| Crystal | Case | Functional | Change in the cation's energy on relaxing from the neutral's geometry [eV] |
|---|---|---|---|
| gaseous Bi(NH2)3 | name: triamidobismuth | ωB97M-V//ωB97X-D3(BJ) | -0.38 |